First-principles data

Na2ZnGe2Se6 [I4/mcm] by r2SCAN => calculated band gap 1.72 eV [measured: Na2ZnGe2Se6 (tetragonal): band gap = 2.36 eV]